{"compound": "In2Ga2BAlAs6", "space_group": "Cm", "method": "PBEsol", "average distance from Ga to its 4 nearest neighbors [angstrom]": 2.453, "average distance from B to its 4 nearest neighbors [angstrom]": 2.186}